First-principles data

Calculations on an O atom (bonded to 4 In; 3.88 Å from the defect) at interstitial H (charge +1; as a hydroxyl; nearest metals In at 2.5 Å, In at 2.6 Å, In at 2.7 Å, In at 2.7 Å and In at 2.7 Å) in amorphous In2O3 with r²SCAN (remark: such values missed their lab check; a learned potential made the glass) yield a ¹⁷O quadrupolar coupling constant C_Q of 1.84 MHz and a η (EFG) of 0.60.
With rev-vdW-DF2//r²SCAN+rVV10, we obtain for the reaction O-Hf(MeCp)2(OMe)* + O3 → O-Hf(MeCp)(OMe)(MeCpO3)* (oxidant's insertion; following O-H* + Hf(MeCp)2Me(OMe) → O-Hf(MeCp)2(OMe)* + CH4; the grafted Hf is bonded to one O of the surface) on α-cristobalite SiO2(101) with 4.9 single Si-OH groups per nm² (1.63 nm² simulation cell) (remark: not checked against measurements) an adsorption energy before reaction (negative if bound) of -0.64 eV, a reaction energy from separated reactants to product of -0.88 eV and an energy change from the separated reactants to the product, at the best site located of -1.23 eV.
With scalar-relativistic CCSD(T), we obtain for the As + Pd system (two neutral atoms in free space) (lowest state found, impact parameter b = 0, vs. E_cm) (remark: not checked against measurements) an internuclear separation at closest approach for E = 1 eV of 1.796 Å, an internuclear separation at closest approach for E = 3 eV of 1.709 Å, an internuclear separation at closest approach for E = 10 eV of 1.549 Å, an internuclear separation at closest approach for E = 30 eV of 1.350 Å, an internuclear separation at closest approach for E = 100 eV of 1.108 Å and an internuclear separation at closest approach for E = 300 eV of 0.880 Å.
Calculations on aqueous hydrolysis of the silicon–nitrogen bond by H2O in silicon nitride modeled as the Si(NH2)3-N(SiH3)2 cluster (+3 explicit H2O, pure H2O, associative) with ωB97M-V/C-PCM//B3LYP-D4 (remark: this method missed its lab check) yield a ΔG(separated reactants → reactant complex) at 25 °C of 24.3 kJ/mol, a Gibbs energy of activation Δ‡G for TS1 measured from the isolated reactants (formation of the Si-O bond, 25 °C) of 88.6 kJ/mol, a free energy of intermediate 1 (adduct) at 25 °C with respect to the separated reactants of 11.0 kJ/mol, a relative free energy at 25 °C of the adduct formed as the second intermediate, with the sum of the isolated reactants set to zero of 63.7 kJ/mol, a ΔG(separated reactants → Si-N cleavage TS3) at 25 °C of 72.9 kJ/mol and a relative Gibbs energy of the post-reaction complex (25 °C, separated reactants as zero) of -28.5 kJ/mol.